loss of Cl⁻ from WFCl5 on gas-phase electron attachment to leave neutral WFCl4 by r2SCAN-D4//ωB97X-D3(BJ) (remark: not checked against measurements) -> minimum energy thermochemically required for the reaction at 0 K -1.00 eV
gaseous Ga(NEtMe)2⁻, singlet, anion of: bis(ethylmethylamido)gallium by ωB97X-D3(BJ) -> energy of zero-point vibrations 5.945 eV
monoclinic ZrO2 [P21/c], Cl on O's site next to F on O's site, in its lowest form at each charge by HSE06 (remark: not checked against measurements) -> ε(+/0) − Ev 4.92 eV, shift per unit pressure of the (+1/0) defect level measured from the valence band edge, ET − EV 2 meV/GPa, rate of change with pressure of EC − ET for the (+1/0) level -5 meV/GPa
amorphous indium gallium zinc oxide (In:Ga:Zn = 2:1:2 in atomic ratio) with interstitial hydrogen, 161-atom sample no. 7 by HSE06 (remark: a learned potential made the glass; not checked against measurements; the RPA puts such levels lower in energy) -> level depth EC − ε(+1/-1) with each charge at its own most stable site (charge -1 limited to the hydride form) -1.08 eV, energy of the conduction band minimum relative to the (+1/-1) transition level, between each charge state's most favourable site -0.57 eV
4H-SiC(0001) slab whose top-layer Si atoms are each capped with a single H, etch step (*C)3SiH + NF2(g) → (*C)3Si• + NHF2(g) (NF2• taking H), 0.98 nm² cell by transition-state theory on r2SCAN+rVV10 (remark: this method missed its lab check on barriers; on the hexagonally stacked one of this polytype's two terraces; semilocal DFT tends to lower or remove radicals' barriers; the products lie above the transition state) -> common logarithm of the rate in s⁻¹ per empty site for crossing the barrier from the gas at 1 Torr and 25 °C -7.7, common logarithm of the rate in s⁻¹ per empty site for crossing the barrier from the gas at 1 Torr and 250 °C -3.3, common logarithm of the rate in s⁻¹ per empty site for crossing the barrier from the gas at 1 Torr and 600 °C -0.7, base-10 logarithm of the first-order rate constant in s⁻¹ for reaction of the adsorbed reactant at 25 °C 0.7
Ge (Fd-3m) with N on 0.463% of the Ge sites (2.0×10²⁰ cm⁻³), periodic array of neutral dopants, at the undoped r2SCAN lattice, no spin-orbit coupling, conduction band edge taken at L by TASK on r2SCAN geometries (remark: not checked against measurements) -> energy of the zone-centre electron valley measured from the conduction-band edge, without doping -0.077 eV, doping-induced shift of the Γ valley relative to the conduction band edge 0.083 eV, Ec(0.81 ΓX) − E_CBM in the undoped host 0.439 eV, doping-induced shift of the conduction band valley at 0.81 of the way from Γ to X relative to the band edge -0.054 eV
dissociative electron capture by gaseous PI3 to give PI2⁻ and atomic iodine by r2SCAN-D4//ωB97X-D3(BJ) (remark: not checked against measurements) -> minimum energy thermochemically required for the reaction at 0 K -0.08 eV
neodymium-doped wurtzite AlN (4.17% of cation sites), stress-free, one quasi-random Al46Nd2N48 cell, single domain by r2SCAN (remark: not checked against measurements) -> stress-form piezoelectric constant (e33) 1.47 C/m², stress-form piezoelectric constant (e31) -0.56 C/m², stress-form piezoelectric constant (e15) -0.36 C/m², effective piezoelectric stress coefficient e31,f of a clamped film -1.00 C/m²